DFT results

Compound & Space group & Case & Theory & Remark & Result \\
\hline
In3AsO7 & C2221 & - & DFT (r2SCAN) & without LO-TO splitting & ω$_{max}$(Γ) 860 1/cm \\
Pb$_3$Cd$_3$(BO$_3$)$_4$ & P6$_3$/m & - & DFT (r2SCAN) & - & dimensionless Fröhlich coupling strength for electrons 4.83; polaronic binding energy of a conduction electron 198 meV; electron effective mass including polaronic renormalisation 4.9 mₑ; average LO phonon energy 38 meV \\
Y(SeO$_3$)F & P2$_1$/c & - & DFT (r2SCAN) & - & average volume per atom 13 Å^3/atom \\
Ca$_2$CdAs$_2$ & Cmc2$_1$ & - & r2SCAN and r2SCAN+rVV10 & signs depend on the cell's orientation & lattice-mediated part of the Pockels coefficient r$_{33}$ 1.78 pm/V; lattice-mediated part of the Pockels coefficient r$_{51}$ -0.29 pm/V; lattice-mediated part of the Pockels coefficient r$_{23}$ 0.23 pm/V; lattice-mediated part of the Pockels coefficient r$_{13}$ 1.07 pm/V; lattice-mediated part of the Pockels coefficient r$_{42}$ -0.50 pm/V \\
Ba$_2$IrTaO$_6$ & Fm-3m & T = 300 K & DFT (r2SCAN) & - & median phonon MFP for thermal transport 28 nm; median group speed of heat-conducting phonon modes 2.8 km s⁻¹; median lifetime of heat-carrying phonons 10 ps \\
ordered CaZr$_{0.5}$Ti$_{0.5}$SiO$_5$ & P-1 & n-type conduction & HSE06 with spin–orbit coupling & The electrons are so heavy that they may hop rather than move in bands, which the calculation assumes & thermoelectric power (TEP) at 300 K with doping of 1e+18 per cubic centimetre -749 μV K⁻¹; thermoelectric power (TEP) at 300 K with doping of 1e+19 per cubic centimetre -550 μV K⁻¹; thermoelectric power (TEP) at 300 K with doping of 1e+20 per cubic centimetre -352 μV K⁻¹; thermoelectric power (TEP) at 300 K with doping of 1e+21 per cubic centimetre -149 μV K⁻¹ \\
HfSe$_3$ (hafnium triselenide) & P2$_1$/m & - & r2SCAN+rVV10 & - & largest phonon frequency in the Brillouin zone 310 1/cm; highest zone-centre LO frequency 293 1/cm; DOS-weighted average phonon frequency ω$_{av}$ 145 1/cm; θ$_D$ (from mean phonon frequency) 278 K; largest gap in the vibrational density of states (VDOS) 57 1/cm; E$_{ZPE}$ 27.0 meV atom⁻¹ \\
orthorhombic calcium bismuth tantalate & - & T = 300 K & DFT (r2SCAN) & - & v$_{median}$ of heat carriers along the axis of smallest κ 1.9 km s⁻¹; median heat-carrier lifetime in the least thermally conductive direction 7.6 ps \\
ordered Rb$_2$Mg$_{0.5}$Cd$_{0.5}$Pb & C2/m & T = 300 K & DFT (r2SCAN) & - & lattice heat conductivity 0.50 W/m·K; lattice thermal conductivity κ$_{pure}$ of isotopically pure material 0.50 W/m·K; κ$_L$ at 100 nm grain size 0.42 W/m·K; thermal diffusivity of the lattice 0.53 mm²/s; heat capacity at constant volume (C$_v$) 0.94 MJ/(m³ K); heat-capacity-weighted mean anharmonic linewidth relative to frequency (%) 3.6 \\
MgGeN$_2$ (magnesium germanium nitride) & I-42d & - & DFT (r2SCAN) & - & rms atomic displacement of magnesium per Cartesian direction at 298 K 0.070 angstrom; rms atomic displacement of germanium per Cartesian direction at 298 K 0.056 angstrom; rms atomic displacement of nitrogen per Cartesian direction at 298 K 0.066 angstrom \\
Li$_2$Si & R-3m & n-type conduction & r2SCAN with spin–orbit coupling & The undoped crystal's own electrons and holes change the coefficient by 10 μV/K or more up to 10²¹ per cm³ at 300 K, up to 10²¹ at 600 K and up to 10²¹ at 900 K, and the second set's often at heavier doping and lower temperature too. Those values hang on the overlap, and on giving electrons and holes the same relaxation time. r2SCAN can close a real gap. HSE06 gives these bands no gap & thermoelectric power (TEP) at 600 K with doping of 1e+18 per cubic centimetre -5 μV K⁻¹; thermoelectric power (TEP) at 600 K with doping of 1e+19 per cubic centimetre -5 μV K⁻¹; thermoelectric power (TEP) at 600 K with doping of 1e+20 per cubic centimetre -5 μV K⁻¹; thermoelectric power (TEP) at 600 K with doping of 1e+21 per cubic centimetre -4 μV K⁻¹ \\
monoclinic gallium(III) oxide & - & - & DFT (r2SCAN) & - & hole polaron binding energy (Fröhlich model) 340 meV; Fröhlich polaron binding energy E$_p$ (electron) 88 meV \\
AuIn$_5$S$_8$ & F-43m & n-type conduction & r2SCAN with spin–orbit coupling & The undoped crystal's own electrons and holes change the coefficient by 10 μV/K or more up to 10¹⁸ per cm³ at 300 K, up to 10¹⁹ at 600 K and up to 10¹⁹ at 900 K, and the second set's often at heavier doping and lower temperature too. Those values hang on the gap, and on giving electrons and holes the same relaxation time. r2SCAN usually makes a gap too narrow. HSE06 gives these bands a gap of 0.56 eV & thermoelectric power (TEP) at 600 K with doping of 1e+18 per cubic centimetre -83 μV K⁻¹; thermoelectric power (TEP) at 600 K with doping of 1e+19 per cubic centimetre -87 μV K⁻¹; thermoelectric power (TEP) at 600 K with doping of 1e+20 per cubic centimetre -46 μV K⁻¹ \\
ZrGeTeSe$_3$ & Cmc2$_1$ & T = 600 K & r2SCAN+rVV10 & - & κ$_L$,a 4.8 W/m·K; LTC along the b-axis 0.57 W/m·K; lattice thermal conductivity along the c axis 1.6 W/m·K \\
Sr$_2$Mn$_3$O$_8$ & C2/m & - & r2SCAN+U & - & largest phonon frequency in the Brillouin zone 697 1/cm; highest zone-centre LO frequency 694 1/cm; DOS-weighted average phonon frequency ω$_{av}$ 378 1/cm; θ$_D$ (from mean phonon frequency) 726 K; largest gap in the vibrational density of states (VDOS) 0 1/cm; E$_{ZPE}$ 70.3 meV atom⁻¹ \\
TlBS$_3$ & P2$_1$/c & n-type conduction & HSE06 with spin–orbit coupling & - & thermoelectric power (TEP) at 300 K with doping of 1e+18 per cubic centimetre -510 μV K⁻¹; thermoelectric power (TEP) at 300 K with doping of 1e+19 per cubic centimetre -315 μV K⁻¹; thermoelectric power (TEP) at 300 K with doping of 1e+20 per cubic centimetre -144 μV K⁻¹; thermoelectric power (TEP) at 300 K with doping of 1e+21 per cubic centimetre -54 μV K⁻¹ \\
FeHC$_5$O$_4$ & C2/m & - & r2SCAN+U & without LO-TO splitting & ω$_{max}$(Γ) 3219 1/cm \\
K$_2$Y$_4$Cu$_4$Se$_9$ & C2/m & - & DFT (r2SCAN) & without LO-TO splitting & ω$_{max}$(Γ) 224 1/cm \\
AgBi$_4$F$_{13}$ & I-4 & - & DFT (r2SCAN) & - & calculated E$_g$^dir 4.38 eV; calculated band gap with SOC 3.49 eV \\
CuAl$_2$O$_4$ (copper aluminate) & Cm & - & DFT (r2SCAN) & - & vibrational contribution to the free energy at 50 K 80 meV atom⁻¹; vibrational contribution to the free energy at 100 K 79 meV atom⁻¹; vibrational contribution to the free energy at 200 K 74 meV atom⁻¹; vibrational contribution to the free energy at 298 K 62 meV atom⁻¹; vibrational contribution to the free energy at 600 K -6 meV atom⁻¹; vibrational contribution to the free energy at 1000 K -151 meV atom⁻¹ \\
Sr5P8 & C2/m & - & r2SCAN+rVV10 & - & vibrational contribution to the free energy at 50 K 38 meV atom⁻¹; vibrational contribution to the free energy at 100 K 35 meV atom⁻¹; vibrational contribution to the free energy at 200 K 18 meV atom⁻¹; vibrational contribution to the free energy at 298 K -9 meV atom⁻¹; vibrational contribution to the free energy at 600 K -132 meV atom⁻¹; vibrational contribution to the free energy at 1000 K -355 meV atom⁻¹ \\
CsCO$_2$N$_5$ & C2/c & free holes & r2SCAN with spin–orbit coupling & The holes are so heavy that they may hop rather than move in bands, which the calculation assumes & thermoelectric power (TEP) at 900 K with doping of 1e+18 per cubic centimetre 894 μV K⁻¹; thermoelectric power (TEP) at 900 K with doping of 1e+19 per cubic centimetre 695 μV K⁻¹; thermoelectric power (TEP) at 900 K with doping of 1e+20 per cubic centimetre 497 μV K⁻¹; thermoelectric power (TEP) at 900 K with doping of 1e+21 per cubic centimetre 297 μV K⁻¹ \\
AgAsF$_6$ (silver hexafluoroarsenate(V)) & P-31c & - & DFT (r2SCAN) & - & static dielectric constant ε$_0$ 5 \\
Ag$_2$GeO$_3$ (silver metagermanate) & Cmc2$_1$ & - & DFT (r2SCAN) & - & highest polar LO phonon frequency 808 1/cm \\